Calculations on a Zn atom (bonded to 4 O; 3.96 Å from the defect) at an O vacancy holding one H (charge -1; as H on metal; the missing O was bonded to 3 In; nearest metals In at 1.9 Å, In at 1.9 Å, In at 2.0 Å, Zn at 2.9 Å and Ga at 3.5 Å) in a-InGaZnO₄ model prepared by cooling at 3 K/ps with r²SCAN (remark: not checked against measurements; a learned potential made the glass; metals trap two of the electrons, and in HSE06 such forms are almost never as stable as charge +1; includes a lasting rearrangement of the glass; without the cell's charged background, about 0.2 eV higher per unit of positive charge; with the core hole its sign may differ) yield an initial-state Zn 1s binding-energy shift (relative to its element's mean in the defect-free film) of -0.15 eV and an initial-state Zn 1s binding-energy shift (relative to the same atom without the defect) of 0.13 eV.
With rev-vdW-DF2//r2SCAN+rVV10, we obtain for the reaction C4H9O2* + H2 → C4H10O2 + H* at a full inhibitor layer of butanal (bound by butanal + H* → C4H9O*; 3.0 per nm²) on hydroxylated m-ZrO₂(1̄11), bridging OH coverage 4.5 nm⁻² (1.33 nm² cell) (remark: r2SCAN+rVV10 missed its lab check on layers' densities and losses; the reference surface relaxed to a lower form) an activation barrier (from the adsorbed state) of 1.30 eV, a transition-state energy (relative to the separated reactants) of 1.20 eV, a reaction energy (from the separated reactants to the adsorbed products) of 1.07 eV, a reaction energy (from the separated reactants to the separated products) of 2.52 eV and a desorption energy of the gaseous product of 1.45 eV.